Simulation summary

At the LDA level, Ga substituting for Cu in CaCu2O3 (Pmmn) (1 in 16) shows a density of states within about 0.4 eV of the Fermi energy of 0.299 states/eV per atom.
At the r²SCAN+rVV10 level, a Vac(Sr)^{0} center (site 2 of 2) in Sr3FeCu2O9 (P-3) (cell size N_atoms = 45) shows a density of states within about 0.4 eV of the Fermi energy of 0.488 states/eV per atom, a spin polarization around the Fermi energy of -53.10 %, a total spin magnetic moment of the cell of 14.28 μ_B and a largest local spin magnetic moment μ_spin of 2.397 μ_B.
At the PBEsol level, MgZrRhZn (F-43m) shows a density of states within about 0.4 eV of the Fermi energy of 0.647 states/eV per atom.
According to optB88-vdW, a B(i)^{0} center in Ta5NbC6 (P-3m1) (cell size N_atoms = 48) has a density of states within about 0.4 eV of the Fermi energy of 0.308 states/eV per atom.
At the GFN1-xTB (tight binding) level, a P(O) center (site 1 of 2) in Ti2O3 (Immm) (sublattice concentration 1/27) shows a density of states within about 0.4 eV of the Fermi energy of 1.380 states/eV per atom.
At the SG4 level, a Pt(Ta) center (site 2 of 2) in TaIr (Pmma) (sublattice concentration 1/12) shows a density of states within about 0.4 eV of the Fermi energy of 0.699 states/eV per atom.
At the PBEsol level, NbSi4C5 (R3m) shows a density of states within about 0.4 eV of the Fermi energy of 0.237 states/eV per atom.
According to HSE06, a Ta(Sc) center in ScTiNi (Pnma) (sublattice concentration 1/8) has a density of states within about 0.4 eV of the Fermi energy of 0.441 states/eV per atom.